* ZrTe (zirconium monotelluride) in No. 187, +1.5% uniaxial strain parallel to [1-100]: r2SCAN average transverse strain -0.420 %
* wurtzite zinc(II) sulfide, +2.4% shear deformation between [1-100] and [11-20]: PBEsol+D3(BJ) calculated VBM–CBM gap 1.93 eV; vs experiment: unstrained ZnS (2H, P63mc): band gap = 3.91 eV (2 K, gap at Gamma)
* C<sub>4</sub>H<sub>11</sub>NO<sub>2</sub>Se in No. 31: GW (G0W0@HSE06) calculated VBM–CBM gap 7.71 eV
* Cs2NaIrCl6 in Fm-3m, in the Cs2AgIrCl6 lattice: r2SCAN harmonic mean of the directional hole effective masses 2.722 m_0
* Mg<sub>2</sub>Cd<sub>3</sub>ZnS<sub>6</sub> in No. 10: SevenNet-0 (machine-learned potential) average volume per atom 19.8 Å³ per atom
* Be<sub>4</sub>FeSn in No. 216: AM05 (remark: without LO-TO splitting) highest-frequency Γ mode without LO–TO splitting 759 cm^-1
* CeBiTe in No. 129, biaxial ε<sub>∥</sub> = -4.5%, (100) plane: PBEsol average volume per atom 28.2 Å³ per atom
* ZnBeSeTe in No. 156: SevenNet-l3i5 (machine-learned potential) (remark: without LO-TO splitting) highest-frequency Γ mode without LO–TO splitting 500 cm^-1
* PdCu2Al3 in P4/mmm, +1.6% biaxial strain in the (001) plane: PBEsol average volume per atom 13.5 Å³ per atom
* Li6Cu2In in Immm, on the lattice of Cu2Au6In: r2SCAN average nearest-neighbor distance 2.723 Å, mean bond length between the Li site and its 12 nearest neighbours 2.896 Å
* Ga<sub>5</sub>Al<sub>3</sub>AsSb<sub>7</sub> in No. 25: r2SCAN50 calculated E<sub>g</sub> (direct) 2.943 eV
* Co<sub>3</sub>CuAl<sub>2</sub> in No. 156, at 6 GPa: r2SCAN DOS near E<sub>F</sub> (about ±0.2 eV) 0.497 states/eV per atom, electron spin polarization in an energy window around E<sub>F</sub> -32.07 %, highest spin magnetic moment among all atomic sites 1.706 μB